We ran r2SCAN+rVV10 on VZrAt6 in P-31m and found that its ⟨q_Bader⟩(Zr) is 1.84 e, its ⟨q_Bader⟩(V) is 1.11 e and its ⟨q_Bader⟩(At) is -0.49 e.

We ran DFT (r2SCAN) on GaAu14Ge in Amm2 and found that its ⟨q_Bader⟩(Au) is -0.08 e, its ⟨q_Bader⟩(Ga) is 0.65 e and its ⟨q_Bader⟩(Ge) is 0.41 e.

When Zn2AgMgBa in Imm2 is calculated with DFT (r2SCAN), the ⟨q_Bader⟩(Ba) is 1.20 e, the ⟨q_Bader⟩(Mg) is 1.33 e, the ⟨q_Bader⟩(Ag) is -1.17 e and the ⟨q_Bader⟩(Zn) is -0.68 e.

We ran DFT (r2SCAN) on GaCrRu2 in Fm-3m and found that its ⟨q_Bader⟩(Ru) is -0.66 e, its ⟨q_Bader⟩(Cr) is 0.92 e and its ⟨q_Bader⟩(Ga) is 0.41 e.

When PdMo2Ta3 in P4/mmm is calculated with DFT (r2SCAN), the ⟨q_Bader⟩(Ta) is 0.78 e, the ⟨q_Bader⟩(Mo) is -0.57 e and the ⟨q_Bader⟩(Pd) is -1.19 e.

We ran DFT (r2SCAN) on Ca2NF in R-3m and found that its ⟨q_Bader⟩(Ca) is 1.45 e, its ⟨q_Bader⟩(N) is -2.00 e and its ⟨q_Bader⟩(F) is -0.90 e.

We ran r2SCAN+rVV10 on FrZnCmTe3 in Cmcm and found that its ⟨q_Bader⟩(Fr) is 0.79 e, its ⟨q_Bader⟩(Zn) is 0.53 e, its ⟨q_Bader⟩(Cm) is 1.65 e and its ⟨q_Bader⟩(Te) is -0.99 e.

When Ta4InSe4S4 in F-43m is calculated with DFT (r2SCAN), the ⟨q_Bader⟩(In) is 1.15 e, the ⟨q_Bader⟩(Ta) is 1.66 e, the ⟨q_Bader⟩(Se) is -0.92 e and the ⟨q_Bader⟩(S) is -1.03 e.

We ran DFT (r2SCAN) on CuInAl4Se8 in C2 and found that its ⟨q_Bader⟩(Cu) is 0.43 e, its ⟨q_Bader⟩(In) is 1.16 e, its ⟨q_Bader⟩(Al) is 2.21 e and its ⟨q_Bader⟩(Se) is -1.30 e.

When Mn2CoNa2S6 in C2/m is calculated with DFT (r2SCAN), the ⟨q_Bader⟩(Na) is 0.86 e, the ⟨q_Bader⟩(Co) is 0.87 e, the ⟨q_Bader⟩(Mn) is 1.36 e and the ⟨q_Bader⟩(S) is -0.88 e.

We ran DFT (r2SCAN) on In8CoLi2 in P4/mmm and found that its ⟨q_Bader⟩(Li) is 0.88 e, its ⟨q_Bader⟩(Co) is -0.47 e and its ⟨q_Bader⟩(In) is -0.16 e.

When Co5FeHf6 in Immm is calculated with DFT (r2SCAN), the ⟨q_Bader⟩(Hf) is 1.36 e, the ⟨q_Bader⟩(Fe) is -1.37 e and the ⟨q_Bader⟩(Co) is -1.36 e.